Calculated properties

We ran GGA-PBE on HfLu (P-6m2) (on the lattice of HfZr) and found that its lowest Γ-point phonon frequency excluding acoustic modes (imaginary reported as negative) is 73.56 1/cm.

When Sc2YN3 (C2/m) is calculated with LAK, the theoretical Eg is 0.65 eV.

We ran PET-OMat-S (machine-learned potential) on TiVO₄ (Pc, no. 7) (+0.75% biaxial strain in the (001) plane) and found that its volume per atom is 10.7 Å³ per atom.

We ran LDA on W₂MoReSe₈ (P3m1, no. 156) and found that its average DOS within approximately ±0.4 eV of the Fermi level is 0.249 states/eV per atom and its maximum site-projected spin moment is 0.005 μB.

When SrNb₂C₂ (P2/m, no. 10) (-3% biaxial strain in the (001) plane) is calculated with r²SCAN, the cell length a is 4.882 Å, the unit cell dimension b is 3.171 Å, the cell length c is 5.860 Å, the ρ is 5.839 g/cc, the mean nearest-neighbour (NN) spacing is 2.225 Å and the shortest Sr–neighbor distance in the first coordination shell is 2.911 Å.

When BaHg (Pm-3m) (+2% biaxial strain in the (001) plane, other dimensions held) is calculated with optB86b-vdW, the average DOS within approximately ±0.2 eV of the Fermi level is 0.722 states/eV per atom, the mean carrier speed at the Fermi energy is 6.475 10⁵ m/s and the average in-plane stress (tensile positive) is 1.273 GPa.

We ran r²SCAN on In₅GaAl₂N₈ (Cm, no. 8) (-3.6% biaxial strain in the (001) plane, other dimensions held) and found that its electron band mass is 0.15 m_e.

We ran LDA on Co₄HfZrSi₄ (P4/mmm, no. 123) and found that its theoretical Eg is 0.00 eV.

We ran GGA-PBEsol on Cd3Hg3S4Se2 (Cm) (+1.6% uniaxial strain along [100], other dimensions held) and found that its elastic strain energy is 1.603 meV per atom and its uniaxial stress (tension positive) is 1.254 GPa.

We ran GGA-PBE on Rb₂PtC₂ (P3̄m1, no. 164) (on the lattice of K2PtC2) and found that its lowest Γ-point phonon frequency excluding acoustic modes (imaginary reported as negative) is 43.94 1/cm.

When MnC₂O₆ (P2₁/c, no. 14) (spins ferromagnetic) is calculated with r²SCAN+D3(BJ), the cell length a is 4.705 Å, the unit cell dimension b is 6.705 Å, the cell length c is 7.726 Å, the ρ is 2.421 g/cc, the mean nearest-neighbour (NN) spacing is 1.351 Å and the β angle of the conventional unit cell is 100.1 deg.

We ran GGA-PBEsol on Zr₃SiO₈ (Cmmm, no. 65) and found that its ρ is 5.208 g/cc, its mean nearest-neighbour (NN) spacing is 1.924 Å, its cell length a is 6.616 Å, its unit cell dimension b is 6.637 Å, its cell length c is 6.241 Å and its mean bond length between the Zr site and its 6 nearest neighbours is 2.092 Å.